Formula  Space group  Functional  Result  experiment
LiGaF3  P-31m  DFT-r2SCAN  ρ 3.35 g/cc; formation energy with respect to competing phases 21 meV/atom; cohesive energy Ec 4.23 eV/atom  -
monoclinic MoNO₃(AsO₄)  C2  r²SCAN+D4  ρ 3.44 g/cc; formation energy with respect to competing phases 124 meV/atom  -
tetragonal CuNi₄O₅  I4/m  DFT-r2SCAN  ρ 6.90 g/cc; formation energy with respect to competing phases 44 meV/atom; cohesive energy Ec 4.71 eV/atom  -
α-cristobalite germania  P4₁2₁2  DFT-r2SCAN  ρ 3.94 g/cc; formation energy with respect to competing phases 72 meV/atom; cohesive energy Ec 4.93 eV/atom  GeO2 (phase not stated): density = 4.228 g/cm³ (298 K); GeO2 (tetragonal, P42/mnm): cohesive energy = 4.9919 eV per atom (0 K)
orthorhombic potassium cuprate(III) (KCuO₂)  Cmcm  DFT-r2SCAN  ρ 2.83 g/cc; formation energy with respect to competing phases 76 meV/atom  -
hexagonal Ni₂SbTe₂  P6₃/mmc  DFT-r2SCAN  ρ 7.55 g/cc; cohesive energy Ec 3.55 eV/atom; Fermi-level density of states 0.44 per eV per atom  -
hexagonal Zr₅Rh₃  P6₃/mcm  DFT-r2SCAN  ρ 8.26 g/cc; formation energy with respect to competing phases 19 meV/atom; cohesive energy Ec 6.24 eV/atom; Fermi-level density of states 0.84 per eV per atom  -
orthorhombic TaCuZn  Imma  DFT-PBE  ρ 11.90 g/cc; formation energy with respect to competing phases 67 meV/atom; cohesive energy Ec 4.26 eV/atom; Fermi-level density of states 1.17 per eV per atom  -
orthorhombic thallium(I) hydroxide (TlOH)  Pnma  vdW-DF-cx  ρ 8.25 g/cc  TlOH (phase not stated): density = 7.44 g/cm³ (298 K)
orthorhombic Sr₃Pb₅TeBr₁₄  Imm2  DFT-r2SCAN  ρ 5.76 g/cc; formation energy with respect to competing phases 35 meV/atom; cohesive energy Ec 3.27 eV/atom  -
monoclinic Li₆Mg₅In₄Cl₂₀  C2/m  r²SCAN+rVV10  ρ 2.91 g/cc; formation energy with respect to competing phases 24 meV/atom; cohesive energy Ec 3.48 eV/atom  -
monoclinic Cs₃CuTiSe₄  P2/c  DFT-r2SCAN  ρ 3.98 g/cc; formation energy with respect to competing phases 14 meV/atom; cohesive energy Ec 3.62 eV/atom  -
tetragonal Hf₃TcCl₂  P4mm  rev-vdW-DF2  ρ 9.79 g/cc; formation energy with respect to competing phases 237 meV/atom; Fermi-level density of states 0.72 per eV per atom  -
tetragonal RhHg₂  P4/mmm  DFT-PBE  ρ 12.70 g/cc; formation energy with respect to competing phases -17 meV/atom; cohesive energy Ec 2.04 eV/atom; Fermi-level density of states 0.35 per eV per atom  -
TlF  P-43m  r²SCAN+rVV10  ρ 8.90 g/cc; formation energy with respect to competing phases 36 meV/atom; cohesive energy Ec 3.47 eV/atom  TlF (Pbcm): cohesive energy = 582 kJ/mol (heats of formation); TlF (α): density = 8.36 g/cm³
orthorhombic Pd₃Sc₂Te₃  Imm2  r²SCAN+rVV10  ρ 7.04 g/cc; formation energy with respect to competing phases 5 meV/atom; cohesive energy Ec 4.65 eV/atom  -